| Compound | Case | Method | Remark | Result |
|---|---|---|---|---|
| Si0.5Ge0.5(001)-(2×1), H-covered | reaction H* + H* → H2(g) (recombinative desorption) at the two atoms of one dimer (Si-H and Si-H), A = 2.46 nm² per surface cell | ωB97M-V//r2SCAN+rVV10 | r2SCAN+rVV10 missed its lab check on barriers; one random arrangement of the alloy | energy barrier 2.91 eV; E_b,rev referenced to the adsorbed products 0.64 eV |
| H-covered 4H-SiC(000-1) | reaction AlCH3(g) + H* → AlH(CH3)* (insertion in a surface bond) at a surface C atom, 0.98 nm² cell | r2SCAN+rVV10 | not checked against measurements | activation barrier relative to the adsorbed state 1.60 eV; transition-state energy relative to the separated reactants 1.35 eV; E_a,rev 3.23 eV; overall activation energy, largest rise from any state to a later one 1.60 eV |
| α-cristobalite SiO2(101) surface with a single-silanol density of 4.9 nm⁻² | reaction O-HfCl3* + H2O + H2O → O-HfCl2(OH)* + HCl + H2O (co-reactant's ligand exchange; following O-H* + HfCl4 → O-HfCl3* + HCl; the grafted Hf is bonded to one O and one OH of the surface), A = 1.63 nm² per surface cell | ωB97M-V//r2SCAN+rVV10 | r2SCAN+rVV10 missed its lab check on barriers; a lower path may exist; the saddle may be that of another motion | activation barrier relative to the adsorbed state 1.51 eV; transition-state energy relative to the separated reactants -0.31 eV; E_b,rev referenced to the adsorbed products 0.12 eV; overall kinetic barrier for reaction and desorption (largest cumulative climb between any state and a later one) 2.06 eV |
| Cl/Si(100)-(2×1) with Cl-Si-Si-Cl dimers | etch step (*Si)2(*SiCl)CCl + HCl(g) → (*Si)(*SiCl)CHCl + *SiCl (HCl breaking the C-Si back bond; C in place of the reacting Si atom), simulation cell of 1.18 nm² | HSE06-D3(BJ)//r2SCAN+rVV10 with a ωB97M-V cluster correction | r2SCAN+rVV10 missed its lab check on barriers; a higher saddle may lie on the way | activation barrier relative to the adsorbed reactants 2.18 eV; transition-state energy relative to the separated reactants 2.02 eV; E_a,rev 2.30 eV; overall activation energy (maximum energy increase from any state to any subsequent state) 2.18 eV |
| (0001) surface of GaN, hydrogen-terminated away from the reaction site | reaction SiH4(g) + NH2* → NH(SiH3)* + H2(g) (exchange with a surface group; the two bonds swap partners) at a surface Ga atom, θ_H = 0.75 ML, neighbouring Ga site occupied by H, cell area 1.05 nm² | RPBE//r2SCAN+rVV10 | not checked against measurements; a higher saddle may lie on the way; the saddle covers only a later part of the step; the surface rearranged as it relaxed | activation barrier from the start of the path 1.17 eV; transition-state energy relative to the separated reactants 0.38 eV; E_b,rev referenced to the adsorbed products 0.41 eV |
| amorphous HfO2 with 6.7×10¹⁴ OH/cm² | reaction iPrOH → OiPr* + H* (by O-H scission; iPrOH = isopropanol), A = 1.19 nm² per cell | optB88-vdW//r2SCAN+rVV10 | r2SCAN+rVV10 missed its lab check on barriers; one patch of a glass that a learned potential made | activation energy from the adsorbed state 0.57 eV; transition-state energy relative to the separated reactants -0.68 eV |
| TiN(100) (clean surface) | reaction APTES → C9H22NO3Si* + H* (by C-H scission, with the H going to the surface's N; APTES = (3-aminopropyl)triethoxysilane), A = 1.16 nm² per cell | rev-vdW-DF2//r2SCAN+rVV10 | r2SCAN+rVV10 missed its lab check on barriers; crowded by its periodic images | activation energy from the adsorbed state 1.30 eV; transition-state energy relative to the separated reactants -1.22 eV |
| amorphous Al2O3 with 7.2×10¹⁴ OH/cm² | reaction BuNH2 → C4H10N* + H* (by N-H scission; BuNH2 = butylamine), A = 1.11 nm² per cell | optB88-vdW//r2SCAN+rVV10 | r2SCAN+rVV10 missed its lab check on barriers; one patch of a glass that a learned potential made; the slab has a lower form | activation energy from the adsorbed state 1.32 eV; transition-state energy relative to the separated reactants -0.46 eV |